When the reaction Si-H + NH3 → Si-NH2 + H2 of one molecule with one Si-H bond in amorphous Si46N32C26H28 (SiCN:H, [H] = 21 at.%) (one 1.49 Å bond chosen for a low-energy saddle point, first coordination shell 1 H + 3 N around the attacked Si and 1 Si around the leaving H) is calculated with r2SCAN+rVV10 (remark: the glass is a bond-switching model; other bonds change too; this glass's gap and easiest reactions may be those of defects; the highest of 2 saddles), the ZPE correction to the barrier measured from the separated reactants (free gas and empty glass) is -0.02 eV.
When regular network In-O bond near the interface of a-In3GaZn2O8 with an a-Al2O3 overlayer (3.3 Å into the amorphous In3GaZn2O8 from interface 2, total charge 0, reaction: among the atoms of In-O + HF, a step that breaks Zn-O and O-H and forms Zn-O, Zn-O and O-H) is calculated with r2SCAN + harmonic transition-state theory (remark: one path at one site in one model; a more direct path may be much lower; only H's modes are counted; no tunnelling; not checked against measurements), the kH/kD for the forward reaction at 125 °C is 2.0, the kH/kD for the forward reaction at 400 °C is 1.7, the ratio of reverse rate constants for H and D, kr(H)/kr(D), at 125 °C is 2.0 and the ratio of reverse rate constants for H and D, kr(H)/kr(D), at 400 °C is 1.6.
When Rh adatom on free-standing 1L 1H-MoSe2 with a V_Mo + 3V_Se defect complex of adjacent sites, cut from the upper face is calculated with RPBE on r2SCAN+rVV10 geometries (remark: not checked against measurements; leaving the opening costs more), the Eb(top→bottom) through the sheet, referenced to the landing site is 1.00 eV and the permeation barrier through the sheet from the lower side, relative to the adsorption site where the atom lands is 1.00 eV.
When the gas-phase dissociation Ir(MeCp)(CO) → Ir(MeCp) + CO is calculated with B2GP-PLYP-D3(BJ)//ωB97X-D3(BJ) (remark: not checked against measurements; a ground state's spin is unsure), the bond dissociation energy (BDE) at 0 K is 3.15 eV.
We ran r2SCAN+rVV10 on rescaled r2SCAN geometries on the V_Ir–O complex in AlIr [Pm-3m, cubic] (O neighboring 4 Al and 1 Ir, vacancy creation included, reference states: O2(g) for added O, elemental iridium for removed Ir) (remark: not checked against measurements; the real crystal is probably full of vacancies, unlike this ideal one) and found that its energy of solution ΔE_sol (ZPE not included) is -1.13 eV and its zero-point-corrected dissolution energy (zero-point term from r²SCAN) is -1.11 eV.
We ran RPBE on r2SCAN geometries on the (0001) intrinsic stacking fault with ...ABABCBCB... stacking in Hf [P63/mmc, hexagonal] (3% tensile strain normal to the plane, including the work done against the constant normal stress) (remark: not checked against measurements) and found that its planar fault energy is 137 mJ/m².
We ran TASK on r2SCAN geometries on the F-43m GaAs host with cadmium incorporated at 3.7% of the gallium lattice positions (8.1×10²⁰ cm⁻³) (neutral dopants arranged periodically, fixed undoped r2SCAN cell, without spin-orbit interaction) (remark: not checked against measurements) and found that its EF depth below EV (undoped host in the RBA, same hole density p) is 0.263 eV and its N(EF) of the undoped host with rigid bands at the same hole concentration is 4.9e+21 per eV per cm³.
We ran LAK on r2SCAN geometries on an In atom (bonded to 6 O; 3.42 Å from the defect) at interstitial H (charge -1; as a hydroxyl; nearest metals In at 2.6 Å, In at 2.7 Å, Ga at 2.8 Å, In at 2.8 Å and In at 3.0 Å) in InGaZnO4 quenched into the amorphous state at 270 K ps⁻¹ (remark: such values missed their lab check, which had only other elements; a learned potential made the glass; metals trap two of the electrons, and in HSE06 such forms are almost never as stable as charge +1; includes a lasting rearrangement of the glass) and found that its nuclear quadrupole interaction constant C_Q(¹¹⁵In) is -304 MHz.
We ran r2SCAN on r2SCAN+rVV10 geometries on an isolated slab with 6 metal-atom layers built from bulk ferroelectric Pca21 Hf0.5Zr0.5O2 in the (100) orientation (polar axis c, Hf and Zr in alternate planes, 1×2 cell, bare, doped with 1 Si for Hf per 51 Å² cell, dopants in the middle layers) (remark: not checked against measurements; includes the doped film's leaving its phase) and found that its energy of solution of silicon from α-cristobalite, releasing monoclinic HfO2 is 0.172 eV per Si.
When F adatom on the Si-terminated (111) surface of CoSi2 is calculated with detailed balance with unit sticking on RPBE//rev-vdW-DF2 (remark: the same calculation in rev-vdW-DF2 missed its lab check on binding energies), the log10(kd/s⁻¹) for desorption at 200 °C is -33.2, the log10(kd/s⁻¹) for desorption at 300 °C is -24.9 and the log10(kd/s⁻¹) for desorption at 400 °C is -19.1.
When substitutional Cu at the Si site 2.5 Å below the Ni/Si-terminated NiSi(111) surface (unit cell with b < a < c) is calculated with BEEF-vdW on rescaled rev-vdW-DF2 geometries (remark: the same calculation in rev-vdW-DF2 missed its lab check on pure metals; run without spin, though it may be magnetic), the substitution energy of Cu for Si relative to bulk Cu and bulk Si is 1.22 eV and the seg. energy (ref. like site at depth 4.9 Å, negative favors this site) is 0.12 eV.
When an In atom (bonded to 5 O; 2.60 Å from the defect) at interstitial H (charge +1; as a hydroxyl; nearest metals Zn at 2.2 Å, Ga at 2.5 Å, In at 2.6 Å, In at 2.9 Å and In at 2.9 Å) in non-crystalline In–Ga–Zn oxide with [In]:[Ga]:[Zn] = 3:1:2 is calculated with DFT-r2SCAN (remark: not checked against measurements; a learned potential made the glass; without the cell's charged background, about 0.2 eV higher per unit of positive charge; with the core hole its sign may differ), the ΔEB(In 1s, initial state) with respect to the pristine-film In average is 0.02 eV and the initial-state In 1s core-level shift (CLS) from the same atom's binding energy in the pristine structure is 0.18 eV.